DFT results

## RuAl(110) on Mg-ended KMgF3(001) (cubic perovskite structure)
r²SCAN+rVV10 results
interfacial distance: 2.62 Å

## 4H SiC (11-20)/hexagonal ZnO (10-10) junction
r²SCAN+rVV10 with HSE06 band edges results
valence-band edge of SiC above that of ZnO: 1.82 eV
conduction-band edge of SiC above that of ZnO: 2.44 eV

## B3 BeTe (110) deposited on tetragonal CuInSe2 (110)
r²SCAN+rVV10 results
interface separation energy: 1.14 J m⁻²
minimum interfacial distance: 2.21 Å
interfacial dipole shift: -0.0124 eV

## trigonal BaZnO2 (01-12) covered by cubic TiN (100)
r²SCAN+rVV10 with HSE06 band edges results
remark: this method failed a lab check: a barrier's change between two metals on one substrate
n-type Schottky barrier: 0.514 eV
p-type Schottky barrier: 3.47 eV

## ZrGe2/InGaP2 (001) contact
r²SCAN with HSE06 band edges results
remark: this method failed a lab check: a barrier's change between two contacts on one III–V crystal; this method failed a lab check: a barrier's change between two nitrides or other such compounds on Si or Ge
n-type Schottky barrier: 0.738 eV
p-type Schottky barrier: 0.996 eV

## Sc5O2 (C2/c, monoclinic)
r2SCAN results
ρ: 3.64 g cm⁻³
decomposition energy ΔE_d (compound minus competing phases): 47 meV/atom
cohesive energy per atom: 5.48 eV per atom
DOS at the Fermi level: 0.17 per eV per atom

## trigonal MgO2H2 (0001) deposited on hexagonal MoS2 (0001)
r²SCAN+rVV10 results
interface separation energy: 0.310 J m⁻²
minimum interfacial distance: 2.79 Å
interfacial dipole shift: -0.423 eV

## P2/c ScTaO4(010) on R-3c RhF3(01-12)
r²SCAN+rVV10 results
interface separation energy: 1.73 J m⁻²
minimum interfacial distance: 2.08 Å
interfacial dipole shift: -1.58 eV

## tetragonal NiSi3P4 (102) deposited on quartz-type AlAsO4 (10-12), fit 2
r²SCAN+rVV10 results
minimum interfacial distance: 1.59 Å

## Fm-3m Al(111) on Fd-3m LiGa(110), fit 3
r²SCAN+rVV10 results
interface separation energy: 1.36 J m⁻²
minimum interfacial distance: 2.63 Å
ΔΦ (Al relative to LiGa): 0.0941 eV

## cubic TbHg (111) deposited on tetragonal NaMgAs (001)
r²SCAN+rVV10 results
minimum interfacial distance: 3.02 Å
interfacial dipole shift: 1.27 eV

## R-3m NaScO2(0001) on P3221 SiO2(10-10)
r²SCAN+rVV10 results
minimum interfacial distance: 1.64 Å

## Au (111)/lithium niobate-structured LiNbO3 (11−20) interface
r²SCAN+rVV10 with HSE06 band edges results
n-type Schottky barrier: 1.40 eV

## GaS/TeO2 bilayer
r²SCAN+rVV10 with HSE06 band edges results
remark: this method failed a lab check: barrier for holes
valence-band edge of TeO2 above that of GaS: 0.208 eV

## junction between GaAs0.5625Sb0.4375 and Al0.9375Ga0.0625As, strained to GaAs0.625Sb0.375 (001)
HSE06 + spin-orbit coupling results
conduction-band edge of Al0.9375Ga0.0625As above that of GaAs0.5625Sb0.4375: 0.124 eV
valence-band edge of GaAs0.5625Sb0.4375 above that of Al0.9375Ga0.0625As: 0.830 eV
calculated E_g(GaAs0.5625Sb0.4375): 0.776 eV
calculated E_g(Al0.9375Ga0.0625As): 1.73 eV

## ML WSi2N4 contacted by ZrTe2
r²SCAN+rVV10 results
unrelaxed work of separation W_sep: 0.273 J m⁻²
interlayer distance: 3.52 Å
work function Φ of the contact: 5.00 eV
vacuum level change (sheet-covered minus bare surface): -0.158 eV

## cubic PtSn2 (111) deposited on orthorhombic NbB (010)
r²SCAN+rVV10 results
interface separation energy: 2.66 J m⁻²
minimum interfacial distance: 2.61 Å
ΔΦ (PtSn2 relative to NbB): 0.216 eV

## orthorhombic Si2CN4 (100)/tetragonal ZnSnAs2 (110) junction
r²SCAN+rVV10 with HSE06 band edges results
valence-band edge of Si2CN4 above that of ZnSnAs2: -1.68 eV
conduction-band edge of Si2CN4 above that of ZnSnAs2: 3.45 eV

## orthorhombic PdS2 (001)/orthorhombic perovskite BaTiO3 (100) junction
r²SCAN+rVV10 with HSE06 band edges results
valence-band edge of PdS2 above that of BaTiO3: 1.49 eV
conduction-band edge of PdS2 above that of BaTiO3: -1.12 eV

## Si0.8Hf0.2O2/4H-SiC gate stack
r²SCAN with hybrid band edges results
remark: a learned potential made the glass
valence-band edge of 4H-SiC above that of Si0.8Hf0.2O2: 3.42 eV

## bilayer B2S2O9
r²SCAN+rVV10 results
separation work: 0.235 J m⁻²
tangential interface stiffness (K_t): 49.2 GPa/nm
interlayer gap d_gap (nucleus to nucleus): 1.36 Å

## PrPd2Si2 (I4/mmm)
r2SCAN results
r²SCAN adhesion energy per unit area on magnesium (0001): 1.81 J m⁻²
r2SCAN interface energy with Mg(0001): 0.15 J m⁻²
ratio of work of adhesion to work of cohesion for the interface with Mg(0001) (DFT-r2SCAN): 1.483

## Pnma YCuS2(100) on P-4m2 AlGaAs2(001) [zincblende (100)]
r²SCAN+rVV10 results
interface separation energy: 0.686 J m⁻²
minimum interfacial distance: 2.48 Å
interfacial dipole shift: -0.119 eV

## tetragonal BaTiO3 (110) covered by hexagonal LaZn5 (10-10)
r²SCAN+rVV10 with HSE06 band edges results
remark: this method failed a lab check: a barrier's change between two metals on one substrate
n-type Schottky barrier: 0.0585 eV
p-type Schottky barrier: 3.23 eV